When an O-vacancy defect near the Hf₀.₅Zr₀.₅O₂(100) (orthorhombic)/SiO₂ (amorphous) interface (depth into orthorhombic Hf₀.₅Zr₀.₅O₂ from interface 1: 0.3 Å) is calculated with HSE06 (remark: one site in one model; shallow levels aren't counted), the q_stable at E_F = E_VBM of orthorhombic Hf₀.₅Zr₀.₅O₂ is 2 e and the most stable charge state for E_F at the conduction band minimum of orthorhombic Hf₀.₅Zr₀.₅O₂ is -2 e.